DFT results

| compound | symmetry | functional | magnetic moment [Bohr magnetons per atom] |
|---|---|---|---|
| trigonal BiSbSe2S | P3m1 | r2SCAN+rVV10 | 0.0 |
| NbS3-I | - | r2SCAN+D4 | 0.0 |
| orthorhombic niobium tin antimonide (Nb2SnSb3) | Fmm2 | DFT (PBE) | 0.0 |
| SrRh2BP | I4mm | r2SCAN+rVV10 | 0.0 |
| tetragonal Na-Mg-Pd compound NaMgPd2 | P4/mmm | DFT (r2SCAN) | 0.0 |
| rhombohedral Hf-Nb-Co-Ga compound HfNbCo3Ga | R3m | DFT (r2SCAN) | 0.9 |
| trigonal calcium magnesium cadmium nitride (CaMgCdN2) | P3m1 | DFT (r2SCAN) | 0.0 |
| rhombohedral bismuth tin telluride (BiSn2Te4) | R-3m | DFT (PBEsol) | 0.0 |
| tetragonal Pd-In compound PdIn4 | P4/mcc | r2SCAN+rVV10 | 0.0 |
| rhombohedral actinium aluminum iodide (Ac2Al2I) | R-3m | r2SCAN+rVV10 | 0.0 |
| orthorhombic SbAs | Pnma | vdW-DF-cx | 0.0 |
| BiBrF2 | C2/m | optB86b-vdW | 0.0 |
| cubic Ba-Ac-In compound BaAcIn6 | Fm-3m | DFT (PBE) | 0.0 |
| monoclinic molybdenum arsenide (MoAs2) | C2/m | DFT (r2SCAN) | 0.0 |
| hexagonal Os6B7H | P63/mmc | DFT (r2SCAN) | 0.0 |
| hexagonal La-Pt-Pb compound LaPtPb | P-62m | DFT (r2SCAN) | 0.0 |
| NaAgSe | Cmcm | r2SCAN+rVV10 | 0.0 |
| orthorhombic lanthanum aluminum silicide (La2AlSi2) | Immm | DFT (PBEsol) | 0.0 |
| rhombohedral Ta2CS2 | R3m | DFT (PBE) | 0.0 |
| rhombohedral strontium protactinium nitride (SrPaN2) | R-3m | DFT (r2SCAN) | 0.0 |
| cubic thallium fluoride (TlF) | P213 | optB86b-vdW | 0.0 |
| Ag3PbSeI3 | R3m | DFT (r2SCAN) | 0.0 |
| rhombohedral RbTlSb2Te4 | R-3m | r2SCAN+rVV10 | 0.0 |
| tetragonal lanthanum iron phosphide (LaFe2P2) | I4/mmm | DFT (PBE) | 0.0 |
| orthorhombic KNbTeO6 | Pnma | DFT (r2SCAN) | 0.0 |
| tetragonal cesium gallium fluoride (Cs3GaF6) | I4/m | DFT (r2SCAN) | 0.0 |
| LaCuOTe | P4/nmm | DFT (r2SCAN) | 0.0 |
| triclinic BaAu2S8O28 | P-1 | r2SCAN+rVV10 | 0.0 |
| YAlAc2O6 | Fm-3m | DFT (r2SCAN) | 0.0 |
| zinc-blende PdH | - | DFT (r2SCAN) | 0.0 |
| KCu2Se2 | I4/mmm | DFT (r2SCAN) | 0.0 |
| hexagonal calcium platinum germanide (Ca2PtGe3) | P6/mmm | DFT (r2SCAN) | 0.0 |